Calculated properties

compound; space group; system; method; remark; result
neodymium cobalt oxide Nd5Co2O12; C2/m; -; r²SCAN; 4f levels left out; theoretical band gap 0.00 eV
AgVOF4; P21/c; -; optB88-vdW; -; "density 4.49 g/cm³; energy above competing phases -66 meV/atom"
intermetallic Li4BaPd2 (111); P42/mnm; -; r²SCAN; -; surface energy 0.64 J/m2
In2GeSe; I-42d; (102) surface; r²SCAN; -; surface energy 0.53 J/m2
Th2AsTe; R-3m; -; linear response in r2SCAN; -; electron-phonon coupling λ in r2SCAN 0.45
Mn2O(BO3); P21/c; -; PBEsol, on the structure from r2SCAN+U; -; electronic permittivity in PBEsol 7.05
intermetallic Zr2RuGa3; P63/mmc; -; r²SCAN; -; theoretical band gap 0.00 eV
Na2LiBe2F7; P-421m; (101) surface; r²SCAN; -; ionization potential 8.43 eV
yttrium indium nitride Y7In3N2; I4/mmm; -; PBEsol; -; formation energy -0.97 eV/atom
Si2(CN2)N2 (111); Pba2; -; r2SCAN+rVV10; may be polar; surface energy 1.88 J/m2
silver zinc gallium telluride AgZnGaTe3; Cm; -; r2SCAN+rVV10; -; bulk modulus 50 GPa
mercury cadmium sulfide HgCd2S3; Imm2; -; full matrix elements in PBEsol, on HSE06's bands; -; electron mobility from full matrix elements 620 cm²/(V s)
gadolinium gold oxide Gd3AuO6; P-1; -; HSE06; -; theoretical band gap 3.51 eV
Th2Sb3Se; P4mm; -; r²SCAN; -; formation energy -1.21 eV/atom
Cu2CdGeTeS3; Cm; pair: S Te; a learned potential; -; "cost of the cheapest exchange of two atoms by a learned potential, in cells that it relaxed and DFT didn't -0.02 eV; height of the lowest other order in the smallest cells, or in any if it lies clearly below the crystal, by a learned potential, in cells that it relaxed and DFT didn't -5 meV per atom"
MnGeF6; Fm-3m; gap: HSE06, wavelength: 193, thickness: 500; r2SCAN+U; -; theoretical Kane energy of the transition across the least direct gap 0.00 eV